According to r²SCAN + SOC, 2H-MoSe2 has a SOC-corrected r2SCAN band gap of 1.07 eV. When MoSe2 (P63/mmc) is measured, the band gap is 1.1 eV (n-type).
According to r2SCAN meta-GGA, Zn2GeSiP4 (space group I-4, no. 82) has a bulk/shear modulus ratio of 1.55, a longitudinal wave velocity of 6.60 km/s, a shear wave velocity of 3.88 km/s, a Debye velocity of 4.31 km/s, a θ_D of 477 K and a lower limit of lattice thermal conductivity of 1.1 W/m·K.
According to HSE06 hybrid DFT, the calcium aluminum telluride CaAl2Te4 (space group I422, no. 97) has a theoretical minimum direct energy gap of 2.17 eV, a theoretical band-gap energy (incl. SOC) of 1.86 eV and a theoretical spin-orbit-corrected direct band-gap energy of 2.16 eV.
At the r2SCAN meta-GGA level, alpha-hexacelsian (Al2BaSi2O8) shows an absolute value of eQV_zz/h at the aluminum nucleus of 3.02 MHz, a highest NQR transition frequency for Al of 0.906 MHz, a main component V_zz of the EFG tensor at Si of -0.95 ×10²¹ V/m² and a quadrupole asymmetry parameter for silicon of 0.00.
According to r2SCAN meta-GGA, N2H6Cl2 (space group Pa-3, no. 205) has a band gap E_g neglecting spin-orbit coupling (r2SCAN) of 6.07 eV.
According to r2SCAN meta-GGA, the strontium manganese phosphide SrMn2P4 (space group I4/mmm, no. 139) has a net spin moment of 0.00 μ_B/atom.
At the r2SCAN meta-GGA level, La2PdZrS5 (space group Cmc21) shows a ħω_p of 0.52 eV, a √⟨v_F²⟩ of 1.97 ×10⁵ m/s, an electrical resistivity times electron MFP of 380 ×10⁻¹⁶ Ω m², a min. plasma freq. of 0.34 eV, a maximum plasma energy ħω_p of 0.67 eV and a resistivity × MFP along the best axis of 243 ×10⁻¹⁶ Ω m².
At the r²SCAN+rVV10 shifted to the HSE06 gap level, the cesium silver americium chloride Cs2AgAmCl6 (space group Fm-3m, no. 225) shows a static refractive index n(0) of 1.77, an ε_∞ of 3.13, a 589 nm refractive index of 1.83, a photon energy hν at the 1 per micron onset of direct absorption of 2.51 eV, a theoretical absorption onset energy minus bandgap of 0.06 eV and a photon energy hν at the 10 per micron onset of direct absorption of 3.42 eV.
According to r2SCAN meta-GGA, La2Ag4Al5 (space group Immm) has a C_abs/V of a small sphere in water (400–700 nm) of 15 μm²/μm³ and a C_abs/V of a small sphere in water (700–1350 nm) of 4.9 μm²/μm³.
According to r²SCAN+U, the manganese iridium oxide MnIrO4 (space group Cmmm, no. 65) has an E_form of -1.43 eV/atom.
At the r²SCAN+rVV10 level, the rubidium potassium mercury bromide Rb3K3HgBr8 (space group R-3m, no. 166) shows a theoretical minimum direct energy gap of 2.71 eV and a theoretical band-gap energy (incl. SOC) of 2.64 eV.
According to r2SCAN meta-GGA, CoNi6Pt5 intermetallic (space group Immm, no. 71) has a mean atomic volume of 12.8 Å³ per atom.
According to r2SCAN meta-GGA, Na2SeF6 (space group P-31m, no. 162) has a shortest Se–F bond length of 1.95 Å and a shortest Na–F bond length of 2.29 Å.
According to r2SCAN meta-GGA, the lanthanum palladium copper antimonide LaPd4CuSb2 (space group R-3m, no. 166) has a g(E_F) of 0.48 per eV per atom.
At the HSE06 hybrid DFT level, the magnesium copper silicide MgCu6Si2 (space group P4/mmm, no. 123) shows a theoretical band gap of 0.00 eV.
According to r2SCAN meta-GGA, Rb3CaAs2O8 (space group C2/m, no. 12) has an E_form of -1.94 eV/atom.
According to r2SCAN meta-GGA, CsEu(BH4)3 (space group P21212) has a net spin moment of 0.41 μ_B/atom.
According to r2SCAN meta-GGA, Sc5Mg4Ti intermetallic (space group P4/mmm, no. 123) has a shear modulus μ of 32.0 GPa, a Young modulus of 80.3 GPa, a Poisson ratio of 0.25, a density of 2.69 g/cm^3, a modulus of hydrostatic compression of 54.4 GPa and an A_U of 2.5.
At the r2SCAN meta-GGA level, the palladium gallium antimonide Pd9Ga2Sb (space group P4/mmm, no. 123) shows a shortest Pd–Ga bond length of 2.71 Å, a d_NN(Pd–Pd) of 2.74 Å and a shortest Pd–Sb bond length of 2.79 Å.
According to r2SCAN meta-GGA, Sc4AsS4 (space group I4/m, no. 87) has a barycentre of the filled part of the S 3p band referenced to the Fermi energy of -4.61 eV.
At the r2SCAN meta-GGA level, W4Mo4Cr intermetallic (space group Fmmm, no. 69) shows a g(E_F) of 0.47 per eV per atom.
According to HSE06 hybrid DFT, La2Pt2O5 (space group P42/m) has a theoretical band gap of 3.25 eV.
At the r²SCAN+U shifted to the HSE06 gap level, the rubidium cobalt oxide Rb3CoO4 (space group Imm2, no. 44) shows a photon energy hν at the 1 per micron onset of direct absorption of 3.02 eV, a theoretical absorption onset energy minus bandgap of 0.00 eV, a photon energy hν at the 10 per micron onset of direct absorption of 3.30 eV, an α at 589 nm (direct transitions only) of 0.00 per μm and an ideal solar cell efficiency η (thickness L = 0.5 μm, direct absorption) of 4.0 %.
According to r2SCAN meta-GGA, GaSm2SbO7 (space group Imma, no. 74) has an E_form of -2.77 eV/atom.